Simulation summary

crystal & space group & system & functional & average volume per atom [Å³ per atom] \\
\hline
W$_{8}$AlC$_{3}$ & P422 & - & r2SCAN & 12.7 \\
monoclinic Zn2BeSTeSe & C2 & - & PBEsol & 21.1 \\
Y$_{2}$ZnIn & P4/mmm & uniaxial strain ∥ [001]: -1.2% & r2SCAN & 24.4 \\
RhBiSe & P213 & - & r2SCAN & 21.2 \\
ZrHfO$_{4}$ & I4$_{1}$/a & - & PBEsol & 11.0 \\
VMnIn$_{2}$ & F-43m & - & r2SCAN & 19.8 \\
Mg$_{4}$Sb$_{2}$O & I4/mmm & - & LDA & 18.4 \\
LuTaGe4 & Amm2 & - & PET-OMAD-S (machine-learned potential) & 17.7 \\
Nb2Ge3 & I4/mmm & - & optPBE-vdW & 16.9 \\
Al$_{5}$P$_{2}$Sb$_{3}$ & I-4m2 & - & PET-OMat-S+D3(BJ) (machine-learned potential) & 25.2 \\
Y$_{2}$AsO$_{2}$ & I4/mmm & - & PBEsol & 17.7 \\
GaAlSe$_{3}$ & Cc & - & r2SCAN & 25.4 \\
SrCaCd$_{4}$Se$_{6}$ & C2 & - & r2SCAN & 24.8 \\
HgZn$_{4}$SSe$_{4}$ & R3m & - & r²SCAN+rVV10 & 23.0 \\
TaRh & P4/mmm & - & HSE06 & 15.5 \\
MgCd$_{3}$TeS$_{2}$Se & Pm & - & PET-MAD-S 1.6 (machine-learned potential) & 27.9 \\